Calculated properties

- rhombohedral InScS3 (space group R3c): PET-OMat-S (machine-learned potential) formation energy -1.2 eV/atom
- hexagonal Ir3Re (space group P63/mmc): OFR2 (remark: doubtful) D(E) averaged from about 0.2 eV below to about 0.2 eV above EF 0.805 states/eV per atom
- cubic RhYTe (space group F-43m), (111) in-plane biaxial strain of -2.4%: r2SCAN theoretical Eg (direct) 0.568 eV
- Al5C3N (space group P63mc), -1% biaxial strain in the (0001) plane: r2SCAN strain energy 3.282 meV atom⁻¹, mean biaxial stress (tension positive) -4.755 GPa